{"compound": "Sn2ReWS8", "system": "2D sheet", "method": "PBEsol", "remark": "doubtful", "alloy formation energy referenced to the corresponding SnReS4 and SnWS4 sheets [meV/atom]": -1.075}